Computed values

LAK on r2SCAN geometries gives an O atom (bonded to 4 Zn; 1.88 Å from the defect) at an O vacancy (charge +2; the missing O was bonded to 4 Zn; nearest metals Zn at 1.6 Å, Zn at 1.9 Å, Zn at 2.2 Å, Zn at 2.5 Å and Zn at 3.1 Å) in Ga-Zn-O in the amorphous phase (Ga:Zn at. ratio 1:5) (remark: such values missed their lab check; a learned potential made the glass; includes a lasting rearrangement of the glass) a quadrupole coupling C_Q of ¹⁷O of 3.05 MHz.